compound; space group; case; functional; remark; result
amorphous In-Ga-Zn oxide (In:Ga:Zn = 1:4:1); -; "Ga atom (bonded to 4 O; to 5 O without the defect; 3.23 Å from the defect) at interstitial H (charge -1; as H on metal; nearest metals Ga at 1.7 Å, Zn at 1.9 Å, Ga at 2.5 Å, Ga at 2.6 Å and Ga at 3.2 Å)"; r2SCAN meta-GGA; "such values missed their lab check; a learned potential made the glass; usually not the lowest form at this charge"; "⁷¹Ga quadrupole coupling constant (C_Q) 15.3 MHz; η_Q 0.23"
SiOₓ glass (x = 1.75, simulated as Si₄₀O₇₀); -; reaction Si-O + HCl → Si-Cl + H-O of one molecule with one Si-O bond, at one 1.64 Å bond picked for a low product, with the attacked Si bonded to 3 O and 1 Si, and the leaving O to 2 Si at an angle of 139° to the bond, with the molecule beside it, before it reacts; r2SCAN+rVV10; the glass is a bond-switching model; "Si···O separation of the attacked centre and the leaving atom 1.65 Å; Si–Cl_mol distance at the attacked Si 3.16 Å; distance between the Cl of the molecule and the transferred H 1.28 Å; distance of the transferred hydrogen atom from the leaving oxygen atom 2.31 Å"
ordered Ga₀.₁₂₅Al₀.₈₇₅N; Cm; K atom occupying an Al lattice site, alloy with ordered site occupancy, 2a crystallographic site with 4 adjacent nitrogen atoms, 1.90 Å away on average; DD-RSH-CAM; a lower state may be missing; "trap level E_t − E_v (0/-) 2.25 eV; trap depth E_c − E_t (0/-) 3.73 eV; trap level E_t − E_v (-/2-) 2.87 eV; trap depth E_c − E_t (-/2-) 3.12 eV"
Si(110), with one F on each top Si atom; -; etch step (*Si)(*SiF)2SiF + NH3(g) → (*Si)(*SiF)2Si(NH2) + HF(g) (NH3 replacing F), 1.25 nm² cell; RPBE//r2SCAN+rVV10; not checked against measurements; "pre-reaction adsorption energy (negative = favorable) -0.19 eV; overall reaction energy (isolated reactants to isolated products) 0.62 eV; energy of the adsorbed products relative to the separated reactants 0.64 eV; energy required to desorb the volatile reaction product -0.02 eV"
α-cristobalite SiO2(101) with 4.9 single silanols per nm²; -; "reaction B-O-H* + InMe3 → B-O-InMe2* + CH4 (next cycle's ligand exchange; following O-H* + BCl3 → O-BCl2* + HCl and then O-BCl2* + H2O → O-BCl(OH)* + HCl and then O-BCl(OH)* + H2O → O-B(OH)2* + HCl; the grafted B is bonded to one O of the surface), 1.63 nm² cell"; transition-state theory on HSE06-D3(BJ)//r2SCAN+rVV10; r2SCAN+rVV10 missed its lab check on barriers; "log10 of the barrier-crossing rate in s⁻¹ per vacant site from the gas phase at 100 °C and 1 Torr 1.9; log10 of the barrier-crossing rate in s⁻¹ per vacant site from the gas phase at 200 °C and 1 Torr 1.4; log10 of the barrier-crossing rate in s⁻¹ per vacant site from the gas phase at 300 °C and 1 Torr 1.1; log10 of the barrier-crossing rate in s⁻¹ per vacant site from the gas phase at 400 °C and 1 Torr 0.9; common logarithm of the rate coefficient in s⁻¹ for reaction from the adsorbed state at T = 100 °C 4.2; common logarithm of the rate coefficient in s⁻¹ for reaction from the adsorbed state at T = 200 °C 6.0"
gaseous CoF3; -; name: cobalt trifluoride; binary-encounter-Bethe (BEB) theory on G0W0 levels//ωB97X-D3(BJ); not checked against measurements; "total EI cross section (15 eV) 0.0342 Å²; total EI cross section (20 eV) 0.985 Å²; total EI cross section (30 eV) 2.94 Å²; total EI cross section (50 eV) 5.10 Å²; total EI cross section (70 eV) 6.08 Å²; total EI cross section (100 eV) 6.63 Å²"
monoclinic hafnia; P2₁/c; Lu atom occupying a Hf lattice site adjacent to an Y atom occupying a Hf lattice site, charge -1, spin 1/2, about C1 symmetry, nucleus: Hf with 7 O at 2.05 to 2.21 Å, 2.1 Å from the atom with the most spin; DD-PBE0 on HSE06 geometries; this charge is never the stable one; local spin population from Voronoi analysis -0.016 electrons
AlN (aluminum nitride); -; Be atom occupying an Al lattice site adjacent to a Ti atom occupying an Al lattice site, charge -1, spin 1/2, about Cs symmetry, nucleus: Al with 4 N at 1.85 to 1.92 Å, 3.07 Å from the atom with the most spin, mean of 2 alike; HSE06 hybrid DFT; the isotropic part lacks core polarization; "principal ²⁷Al hyperfine coupling of smallest magnitude 3.44 MHz; intermediate-magnitude principal component of A(²⁷Al) 3.56 MHz; ²⁷Al principal hyperfine constant A_ii (largest in magnitude) 6.28 MHz"
the reaction AlH2(acac)* → AlH(acac)* + H* on Al-terminated Ni2Al3(10-11); -; acac: acetylacetonate; RPBE//rev-vdW-DF2; -; energy of the activated complex relative to the reactant in the gas phase -1.08 eV
N vacancy decorated with 2 H atoms in the interfacial region of Al₂O₃ on GaN(0001); -; 1.5 Å inside GaN from interface 1, Al₂O₃/GaN on the (0001) Ga face; HSE06 hybrid DFT; "one site in one model; the passivant doesn't stay bonded at the defect; the defect moves or rebonds away from this site; its depth differs with its charge"; total spin moment in charge state +3 0.00 μB
P21/c HfO₂ with 3.12% of the cations replaced by Be, charge-balanced by O vacancies at 1.56% site concentration; -; epitaxially strained to the (001) plane of the polar phase at 0% biaxial strain, in its own lowest-energy orientation, single Hf₃₁BeO₆₃ SQS; r2SCAN meta-GGA; not checked against measurements; total energy relative to the ferroelectric orthorhombic (Pca2_1) film -58.0 meV per formula unit
amorphous In-Ga oxide (In:Ga = 2:1); -; Ga atom (bonded to 5 O at 1.88 to 2.06 Å), defect-free, quenched sample 8; HSE06 on r2SCAN geometries; "such values missed their lab check; a learned potential made the glass"; ⁷¹Ga quadrupole coupling constant (C_Q) -18.3 MHz
the reaction Si2H6* → SiH3SiH2* + H* on Ru(0001) precovered with 11.8 F per nm²; -; 1.02 nm² cell; harmonic transition-state theory on optB88-vdW//rev-vdW-DF2; "the same calculation in rev-vdW-DF2 missed its lab check on clean surfaces' barriers; an adsorbed state may be short-lived; the barrier may be too high, as the path starts above the reactants' lowest state; an earlier saddle may be higher"; log10 of the reverse reaction rate per site in s⁻¹ at unit coverages and 300 °C 6.2
initially bare Al(100), after adsorbing 3.1 S per nm²; -; reaction 1/2 S2(g) → S(surface), 1.27 nm² cell; RPBE//r2SCAN+rVV10; "r2SCAN+rVV10 missed its lab check; a rebuilt layer, which a real surface needn't reach"; "coverage-averaged reaction energy, 0 → this coverage -2.20 eV; mean reaction energy between 0.8 nm⁻² and this coverage -2.25 eV"
H loss from SiH₃Cl* to give SiH₂Cl* and H* on the Si-terminated (112) facet of tetragonal-phase WSi₂ already carrying 6.4 Br adatoms per nm²; -; surface cell area 1.24 nm²; harmonic transition-state theory on r2SCAN+rVV10//rev-vdW-DF2; "the same calculation in rev-vdW-DF2 missed its lab check on clean surfaces' barriers; the surface itself rearranges; the layer has a lower arrangement that the search missed; the layer rearranges into a higher form than its reference, and a lower one may exist"; "log10 k_f(200 °C) in s⁻¹ -0.3; log10 k_f(300 °C) in s⁻¹ 1.8; log10 k_f(400 °C) in s⁻¹ 3.4"
gaseous MgH(NiPr2); -; name: (diisopropylamido)hydridomagnesium; ωB97M-V without VV10//ωB97X-D3(BJ); not checked against measurements; mean static electronic polarisability 16.9 Å^3
HfSiO₄ (hafnium orthosilicate); I4₁/amd; O-vacancy-assisted migration of O-site Cl, path: the lowest for long-range travel, charge +1; HSE06 hybrid DFT; not checked against measurements; "lowest principal value of the migration dipole tensor, P_saddle − ⟨P_ground⟩ with the ground state averaged over its orientations (positive when it dilates the lattice) -11.0 eV; intermediate principal component of the activation elastic dipole, saddle point minus orientation-averaged ground state (positive if it expands the crystal) -4.1 eV; ΔP_max, largest principal elastic dipole of the transition state after subtracting the orientation-averaged ground-state dipole (positive for dilatation of the crystal) 14.1 eV"
single phosphorus adatom on a bare TaC(100) surface; -; -; RPBE; not checked against measurements; adsorption energy referenced to the isolated gas-phase atom (negative if bound) -3.688 eV
atomic Br adsorbed on bare monoclinic ZrO2(-111); -; coverage 0.75 per nm²; r2SCAN+rVV10; -; d_min(Br_ads-Zr_surf) 2.87 Å
clean (111) surface of iridium; -; loss peak (mostly the C-H stretch of CH3 bonded to O) in the infrared difference spectrum (after less before, reacting groups only, field normal to the surface, 20 cm-1 line width) of the step OMe* + H* → MeOH (earlier: MeOH dissociates at a bond to H), cell area 1.0 nm²; r2SCAN+rVV10; "not checked against measurements; the product may have lower forms"; loss of infrared intensity per cell, expressed as that of a single line of equal height 19 km/mol
amorphous oxide with a metal composition of In:Ga:Zn = 2:1:1; -; "O atom (bonded to 2 In and 1 Zn; 2.60 Å from the defect) at an O vacancy holding one H (charge -1; as H on metal; the missing O was bonded to 2 In and 1 Ga; nearest metals In at 2.0 Å, In at 2.1 Å, Ga at 2.1 Å, Zn at 2.7 Å and Zn at 3.2 Å)"; r2SCAN meta-GGA; "such values missed their lab check; a learned potential made the glass; it may ionize in a larger cell; metals trap two of the electrons, and in HSE06 such forms are almost never as stable as charge +1"; "¹⁷O quadrupole coupling constant (C_Q) 4.96 MHz; η_Q 0.48"
diffusion of the pair of substitutional Ti and a vacancy on Si sites along the (211) twin boundary in C11b MoSi2; -; -; RPBE; not checked against measurements; "diffusion barrier along [12̄0] 2.74 eV; diffusion barrier along [215̄] 3.04 eV; lowest-direction migration energy relative to bulk 1.69 eV"
intermetallic Al₃Hf; I4/mmm; Al-rich by 0.2 at.%, D0_22 phase; PBEsol + transition-state theory with r2SCAN vibrations; "the same calculation in r2SCAN missed its lab check on diffusion in compounds; a lower path may exist"; "local Arrhenius slope −k_B ∂ln D/∂(1/T) at 300 °C for net-transport, non-tracer D of whole formula units along c 4.71 eV; log10 D_c of whole formula units (D_c in cm²/s, net transport along c, not tracer) at 100 °C -64.8; log10 D_c of whole formula units (D_c in cm²/s, net transport along c, not tracer) at 300 °C -42.6; log10 D_c of whole formula units (D_c in cm²/s, net transport along c, not tracer) at 400 °C -36.5"
ordered Hf₀.₅Zr₀.₅O₂; Pc; missing Hf atom, total magnetic moment 0 μB for q = -2 and 1 μB for q = -3, metastable configuration at q = -3; HSE06 hybrid DFT; one charge is never the lowest (negative U); "configuration coordinate displacement ΔQ for the -2/-3 transition 5.58 amu^½ Å; max. atomic displacement, -2/-3 1.07 Å"
amorphous oxide with a metal composition of In:Ga:Zn = 1:1:4; -; O atom (bonded to 1 In, 1 Ga and 1 Zn at 1.88 to 2.16 Å), pristine, quenched model 6; r2SCAN meta-GGA; "such values missed their lab check; a learned potential made the glass"; "¹⁷O quadrupole coupling constant (C_Q) 2.83 MHz; η_Q 0.72"
Re (rhenium); P6₃/mmc; Cr diffusing by the vacancy mechanism, substitutional on the Re site, paired with V_Re; r2SCAN meta-GGA; not checked against measurements; "migration barrier in all three dimensions 1.58 eV; highest saddle-point energy for solute jumps, relative to the most stable solute–vacancy pair 1.07 eV; solute–vacancy binding energy (positive = attractive) 0.12 eV"
Ag (elemental silver); Fm3̄m; Ir substitutional; optB86b-vdW on r2SCAN geometries; not checked against measurements; dissolution energy of Ir, referenced to bulk Ir 1.25 eV
a-Al₂O₃/a-In₃GaZn₂O₈ stack; -; "O atom (bonded to 1 H at 0.98 Å, 1 Zn at 2.00 Å and 2 In at 2.11 to 2.50 Å; bonded to the added H; 6.6 Å into the amorphous In3GaZn2O8 from the other interface) at W on In's site with added H (charge +4; 7.1 Å into the amorphous In3GaZn2O8 from the interface) in a stack"; r2SCAN ΔSCF on HSE06 geometries; "atoms' shifts narrowly missed their lab check; one small model of the interface; includes a wider rearrangement of the stack"; O 1s core-level shift (CLS) referenced to the same atom in the defect-free cell 2.97 eV
amorphous Ga-Zn-O with Ga:Zn = 2:1; -; "O atom (bonded to 3 Ga; 3.39 Å from the defect) at interstitial H (charge -1; as H on metal; nearest metals Ga at 1.5 Å, Ga at 2.6 Å, Ga at 2.8 Å, Ga at 3.1 Å and Zn at 3.1 Å)"; HSE06 on r2SCAN geometries; "such values missed their lab check; a learned potential made the glass; usually not the lowest form at this charge; includes a lasting rearrangement of the glass"; ¹⁷O quadrupole coupling constant (C_Q) 5.12 MHz
IrAl; Pm-3m; Na migration by the vacancy mechanism, on Ir's site, paired with a vacancy of Ir; RPBE on r2SCAN geometries; "the same calculation in r2SCAN missed its lab check; an upper bound"; activation energy of diffusion at a fixed vacancy concentration 4.46 eV
H₂O* → OH* + H* elementary reaction on Si-terminated IrSi ((011) facet, axes b < a < c) with an Si precoverage of 15.3 per nm²; -; surface cell area 1.57 nm²; harmonic transition-state theory on rev-vdW-DF2; "this method missed its lab check on clean surfaces' barriers; the surface itself rearranges; the layer is metastable"; "log10 k_f(200 °C) in s⁻¹ 12.0; log10 k_f(300 °C) in s⁻¹ 12.0; log10 k_f(400 °C) in s⁻¹ 12.1; log10 of the reverse reaction rate per site in s⁻¹ at unit coverages and 300 °C -4.3"
bare ZrN(100); -; ordered monolayer of the thiol C10H5F17S (R-SH → RS* + ½ H2, R = 1H,1H,2H,2H-perfluorodecyl), 3.18 molecules per nm², 2 per cell; r2SCAN+rVV10 on rev-vdW-DF2 geometries; not checked against measurements; "monolayer formation energy per molecule from the uncoated substrate and the vapor (negative values favorable) -2.82 eV; work function of the surface without the monolayer 2.30 eV"